Computed values

Task: estimate the HSE06 result for Ge substituting for Ga (site 3 of 4) in CaNi4Ga8 (C2/m) (1 in 16).
Answer: substitution energy 0.53 eV

Task: estimate the HSE06 result for HfVO4 (P2_1/c) (remark: doubtful: it includes the strain energy of another functional's geometry).
Answer: formation energy -3.03 eV/atom

Task: estimate the PBEsol result for W6Ag (R-3).
Answer: volume 15.8 Å³/atom

Task: estimate the PET-OMAD-S (machine-learned potential) result for Hf6CN2 (P-31m).
Answer: volume 15.4 Å³/atom

Task: estimate the r²SCAN+SOC result for a neutral vacant zinc site in SrPd2ZnGa (I-4m2) (simulation box of 25 atoms).
Answer: density of states within about 0.4 eV of the Fermi level 0.422 states/eV per atom

Task: estimate the r2SCAN result for Hg2Zn3S4Se (I-4m2).
Answer: electron effective mass 0.12 m_e

Q: What does HSE06+D3(BJ) give for a neutral Ga vacancy (site 2 of 2) in AlGaN2 (P3m1) (32-atom cell)?
A: The calculated gap between filled and empty levels is 0.523 eV, the net spin moment of the cell is 3 μB and the largest spin moment on one atom is 0.512 μB.

Task: estimate the r2SCAN result for CaLaAgTe3 (P2_1/m).
Answer: formation energy -1.46 eV/atom

Q: What does HSE06 give for the (010) surface plane of FeCo5 (Cmmm) (slab thickness = 21.0 Å) (remark: doubtful: it includes the strain energy of another functional's geometry)?
A: The surface energy is 1.88 J/m2.

Q: What does PBEsol give for a (110)-oriented film of Sn3AsTe2 (about 12 Å thick, orientation given in the ordered crystal's axes, with lead in place of the outermost tin)?
A: The calculated band gap is 0.00 eV.

Task: estimate the HISS result for a 2D slab of CaO4Cl2 (Ccce) (1-layer).
Answer: ionization potential 6.37 eV

Q: What does PBEsol give for the (110) surface plane of Mg4La2AuAg (Amm2) (slab thickness = 9.9 Å)?
A: The work function is 3.50 eV.

Q: What does HISS give for the (100) surface plane of CaGa2Sn (Pnma) (slab thickness = 10.7 Å) (remark: doubtful: it includes the strain energy of another functional's geometry)?
A: The surface energy is 0.65 J/m2.

Task: estimate the PET-MAD-S 1.6 (machine-learned potential) result for a neutral vacant tellurium site in Ba4BiTeO (Cmcm) (relative to the pure elements, supercell of 28 atoms).
Answer: formation energy 5.01 eV

Task: estimate the PBEsol result for a neutral H interstitial in La6SiP2Se3 (C2/m) (36-atom cell).
Answer: density of states within about 0.4 eV of the Fermi level 0.359 states/eV per atom

Q: What does HSE06 give for TaNi14Zn (P4/mmm)?
A: The largest spin moment on one atom is 1.221 μB.

Task: estimate the r²SCAN+D3(BJ)+SOC result for a neutral vacant tungsten site in Ta4WRu3 (I4/mmm) (relative to the pure elements, supercell of 32 atoms) (remark: doubtful: it includes the strain energy of another functional's geometry).
Answer: formation energy 1.97 eV

Q: What does HISS give for the (11-20) surface plane of Mg2SeTe (R-3m) (slab thickness = 10.0 Å)?
A: The ionization potential is 5.34 eV.

Task: estimate the r²SCAN+rVV10 result for a neutral vacant phosphorus site in Ti4P3 (I-43d) (28-atom supercell, P-rich conditions).
Answer: formation energy 3.08 eV

Q: What does r2SCAN give for scandium incorporated on the calcium sublattice in CaTiNbIr2 (I-4m2) (substituted fraction x = 1/5)?
A: The density of states within about 0.4 eV of the Fermi level is 0.617 states/eV per atom.

Task: estimate the r²SCAN+SOC result for a neutral vacant antimony site in YPd2Sb (P6_3/mmc) (relative to the pure elements, supercell of 32 atoms).
Answer: formation energy 2.75 eV

Q: What does r2SCAN give for a neutral vacant sodium site in RbNaO (P4/nmm) (simulation box of 24 atoms)?
A: The mean outward shift of the defect site's first shell of neighbours is 0.179 Å and the largest shift of a host atom is 0.179 Å.

Task: estimate the PBEsol result for the (110) surface of Y3Ru2Ni (P4/mmm) (9.5 Å film).
Answer: calculated band gap 0.00 eV

Q: What does r2SCAN give for the (001) surface plane of BaMgS2 (Pmmn) (slab thickness = 9.4 Å)?
A: The ionization potential is 4.58 eV.

Task: estimate the r2SCAN result for Ca2Zn4GeSi3 (P-4m2).
Answer: density of states within about 0.4 eV of the Fermi level 0.174 states/eV per atom

Task: estimate the PBEsol result for the (110) surface plane of SrCa3Ge2 (Pmc2_1) (slab thickness = 8.5 Å) (remark: doubtful: the gap is so narrow that the bands may be crossed or inverted).
Answer: calculated band gap 0.12 eV

Task: estimate the r²SCAN+D3(BJ) result for a 2D slab of MgCdI4 (P2/m) (1-layer).
Answer: cleavage energy 0.18 J/m2

Task: estimate the WC result for the (11-20) surface plane of RbAlPH (P6_3mc) (slab thickness = 7.9 Å) (remark: doubtful: it includes the strain energy of another functional's geometry).
Answer: surface energy 0.57 J/m2

Q: What does PBEsol+SOC give for a (001)-oriented film of CmAs (thickness ca. 12 Å, Cm → Sn substitution at the outermost Cm positions)?
A: The density of states within about 0.2 eV of the Fermi level is 0.292 states/eV per atom, the largest spin moment on one atom is 6.411 μB and the largest orbital moment on one atom, in size is 0.083 μB.

Task: estimate the r2SCAN result for the (100) surface plane of CaAu2Al (Pnma) (slab thickness = 11.2 Å).
Answer: surface energy 1.20 J/m2

Task: estimate the r2SCAN result for a neutral vacant gallium site (site 3 of 3) in Ga7Te10 (R32) (simulation box of 34 atoms).
Answer: mean outward shift of the defect site's first shell of neighbours -0.114 Å and largest shift of a host atom 1.258 Å

Q: What does r2SCAN give for the (010) surface plane of KHO (P2_1/c) (slab thickness = 3.9 Å)?
A: The surface energy is 0.24 J/m2.